{"compound": "CdSnAsP", "space_group": "Cc", "system": "conduction electrons", "method": "r2SCAN+SOC", "remark": "The undoped crystal's own electrons and holes change the coefficient by 10 μV/K or more up to 10¹⁸ per cm³ at 900 K, and the second set's often at heavier doping and lower temperature too. Those values hang on the gap, and on giving electrons and holes the same relaxation time. r2SCAN usually makes a gap too narrow. HSE06 gives these bands a gap of 0.74 eV", "highest power factor over relaxation time (with a coefficient of at least 100 microvolt per K, 900 K) [×10¹⁰ W/(m K² s)]": 4.2}
{"compound": "NaAlSe2", "space_group": "I4/mcm", "system": "electrons", "method": "r2SCAN+SOC", "highest power factor over relaxation time (300 K) [×10¹⁰ W/(m K² s)]": 1.9, "highest power factor over relaxation time (600 K) [×10¹⁰ W/(m K² s)]": 6.7, "highest power factor over relaxation time (900 K) [×10¹⁰ W/(m K² s)]": 21}